{"formula": "α-AlF3(01-12) with one added AlF3 unit", "case": "ligand transfer F* + Hacac → acac* + HF, which hands acac to the added Al atom (originally bonded to 5 F), 1.92 nm² cell", "xc": "r2SCAN+rVV10", "bond length of the newly formed O–Al bond in the product state [Å]": 1.73}
{"formula": "bare amorphous Al2O3", "case": "ligand transfer O* + Hacac → O-H* + acac*, which hands acac to a top Al atom (originally bonded to 3 O), 1.11 nm² cell", "xc": "r2SCAN+rVV10", "remark": "one patch of a glass that a learned potential made", "bond length of the newly formed O–Al bond in the product state [Å]": 1.84, "bond length of the newly formed H–O bond in the product state [Å]": 0.96}